Computed values

[DFT-LDA] La2P [I4/mmm]: V/N = 26.2 Å3/atom
[DFT-LDA] trirutile Ta2VO6, (001) plane strained biaxially by +3%, remaining dimensions unchanged (remark: not the ground state): largest local spin magnetic moment μ_spin = 2.413 μB
[DFT (PBEsol)] Ba2ScFeO6 [P4/mmm], up-up-down spin configuration (remark: doubtful): total energy with respect to the ferromagnetically initialised state = 54.66 meV per Fe atom
[CHGNet 0.3.0 (machine-learned potential)] PbV2O6 [P-31m]: VRH shear modulus G = 18.83 GPa, isotropic Young's modulus in the Voigt–Reuss–Hill (VRH) scheme = 53.39 GPa, C11 = 176.4 GPa, C12 = 125.7 GPa, C13 = 85.76 GPa, C33 = 103.7 GPa
[HSE06 hybrid DFT] ZrVMo2N4 [P2/m], ordered P2/m structure with 67% unlike-atom pairs: near-Fermi-level density of states (DOS, window half-width ≈ 0.4 eV) = 0.355 states/eV per atom
[r2SCAN meta-GGA] EuNiSnGe2 [I4mm], constrained to the CaNiSnGe2 lattice: net spin moment = 1.37 μB/atom
[OFR2] Li2NbO3 [Immm]: near-Fermi-level density of states (DOS, window half-width ≈ 0.2 eV) = 0.228 states/eV per atom
[DFT (PBEsol)] BaZrTi2O7 [C2]: E_f = -3.17 eV per atom
[MACE-MPA-0 (machine-learned potential)] ZrV3O6 [R-3]: VRH shear modulus G = 44.22 GPa, isotropic Young's modulus in the Voigt–Reuss–Hill (VRH) scheme = 118.4 GPa, C11 = 172.9 GPa, C12 = 88.08 GPa, C13 = 98.11 GPa, C33 = 193.1 GPa
[GFN1-xTB (tight binding)] Pb7Se3Te4 [R-3m], +0.8% strain applied along the [0001] axis: V/N = 28.3 Å3/atom
[r2SCAN meta-GGA] Zn4AlGaO7 [P6_3/mmc]: V/N = 11.0 Å3/atom
[PBEsol+DMFT] MnCo2Al [P4/mmm]: maximum long-time d-shell magnetic moment in the paramagnetic phase = 3.281 μB, largest instantaneous d-shell magnetic moment = 3.493 μB
[SevenNet-l3i5 (machine-learned potential)] PtPd3Ni4 [I4/mmm]: V/N = 13.4 Å3/atom
[r2SCAN meta-GGA] LaGaSn [P6/mmm] (remark: doubtful: it includes the strain energy of another functional's geometry): E_f = -0.61 eV per atom
[DFT (PBEsol)] BiMoN3 [Ama2], +2% uniaxial strain along [100], other dimensions held: computed lowest direct band-gap energy E_dir = 1.039 eV
[HSE06 hybrid DFT] CdHgSSe [P3m1]: computed lowest direct band-gap energy E_dir = 0.780 eV, hole eff. mass (directional harmonic avg.) = 0.209 m_e
[HSE06 hybrid DFT] GdPdAl [Pnma]: computed band-gap energy = 0.00 eV
[rVV10] Hf4Se5S3 [Pm], Pm order with 50% unlike pairs: computed lowest direct band-gap energy E_dir = 0.515 eV
[r2SCAN meta-GGA] KTiSe2 [C2/c]: E_f = -1.41 eV per atom
[HSE06 hybrid DFT] ordered Sc0.5In0.25Ga0.25N [Ima2], at 5 GPa: computed lowest direct band-gap energy E_dir = 3.257 eV
[PET-OMat-S (machine-learned potential)] Au3CuIn2 [P3m1]: V/N = 19.3 Å3/atom
[DFT (PBEsol)] V4Fe5Al [P4/mmm]: near-Fermi-level density of states (DOS, window half-width ≈ 0.2 eV) = 1.029 states/eV per atom, spin polarization near the Fermi level = 60.07 %, largest local spin magnetic moment μ_spin = 0.943 μB
[mBJ] CaS2 [C2/c] (remark: doubtful): electron effective mass m* = 0.38 m_e
[HSE06 hybrid DFT] Mg3LuTe4 [Cmmm] (remark: doubtful: it includes the strain energy of another functional's geometry): E_f = -1.02 eV per atom
[OFR2] Ag2HfSSe2 [C2/m]: hole eff. mass (directional harmonic avg.) = 0.790 m_e
[OFR2] NbHfB2 [Amm2]: near-Fermi-level density of states (DOS, window half-width ≈ 0.2 eV) = 0.344 states/eV per atom, mean carrier speed at the Fermi energy = 5.221 10⁵ m/s
[DFT (PBEsol)] Lu5TiZn6 [Immm]: longitudinal sound velocity vl (polycrystalline) = 3.761 km/s, isotropic aggregate VS = 2.073 km/s, Debye temperature from elastic constants = 256.9 K
[MACE-MPA-0 (machine-learned potential)] NbAlN [P4/nmm]: E_f = -0.70 eV per atom
[LAK] Cu4Ga3Sn3 [P3m1] (remark: doubtful: it includes the strain energy of another functional's geometry): E_f = 0.08 eV per atom
[r2SCAN meta-GGA] Sc3Sb2Te [C2/m], Immm site ordering: computed band-gap energy = 0.00 eV
[HSE06 hybrid DFT] BaMg2LaCu [P4/mmm]: computed band-gap energy = 0.00 eV
[HSE06 hybrid DFT] Ti3Te [Pm-3n]: lowest q = 0 optical phonon frequency ν_opt (minus sign if imaginary) = 101.6 cm⁻¹